Simulation summary

According to PBEsol, Y3Cu3AlIn2 (Amm2) (Amm2 order with 67% unlike pairs) has a density of states within about 0.4 eV of the Fermi level of 0.527 states/eV per atom.

According to LDA, Mn3Zn11 (Immm) has a density of states within about 0.4 eV of the Fermi level of 0.537 states/eV per atom, a spin polarisation near the Fermi level of -26.86 % and a largest spin moment on one atom of 3.146 μB.

At the TM level, Y2C3 (I-43d) (+2.4% uniaxial strain along [001]) shows a density of states within about 0.4 eV of the Fermi level of 0.348 states/eV per atom.

At the r2SCAN level, Co4FeVS8 (R3m) shows a density of states within about 0.4 eV of the Fermi level of 0.691 states/eV per atom.